Li2NbSbO6 in #146, ordered, space group R3, 46% unlike pairs by HSE06@PBE => calculated energy band gap 4.9 eV
Pb4SnSe5 in #139, ε_biax = +1.6% in the (001) plane by DFT (r2SCAN) => calculated energy band gap 0.4 eV
Zr3Si3N8 in R-3m, +1.5% uniaxial strain along [11-20] by PW91 => calculated energy band gap 1.0 eV
ordered In0.75Al0.25N in #156 by DFT (LDA) => calculated energy band gap 0.3 eV
AlInN2 in P3m1 by HSE06@PBE => calculated energy band gap 1.6 eV [observed: Al0.5In0.5N (alloy, wurtzite, P63mc): optical gap 2.56 eV (film, sputtered on sapphire, degenerate n-type 10^20-10^21 cm-3, Burstein-Moss shifted)]
InGa2Sb3 in #44 by DFT-PBE => calculated energy band gap 0.0 eV
Mg14SnSb in Amm2, -2.4% biaxial strain in the (001) plane by MS2 => calculated energy band gap 0.0 eV
RuNi2Cu in Cmmm, on the lattice of CoNi2Cu by DFT-PBEsol => calculated energy band gap 0.0 eV
BaHgO2 in #166 by PBE+D3(BJ) => calculated energy band gap 2.3 eV
HfSnS4 in #164, pressure: 0.5 GPa by PBE0 => calculated energy band gap 2.4 eV
Na4NCl in P-6m2 by PBE0 => calculated energy band gap 0.5 eV
CdAgPO4 in Cmcm, -1.5% biaxial strain in the (001) plane, other dimensions held by HSE06@PBE => calculated energy band gap 2.8 eV
Cd3Hg3SSe5 in P3m1 by HSEsol => calculated energy band gap 0.3 eV
ordered W0.5Mo0.5Se0.5Te1.5 in #156, ε_biax = +1.2% in the (0001) plane by PBE0@PBE => calculated energy band gap 1.6 eV
ordered Sn0.5Ge1.5SiN4 in #6, shear strain of +4.5% between the [010] and [001] directions by hybrid DFT (HSE06) => calculated energy band gap 3.4 eV
Pt3Bi2Se2 in #199, uniaxial [110] strain of +2% by DFT-PBE => calculated energy band gap 0.0 eV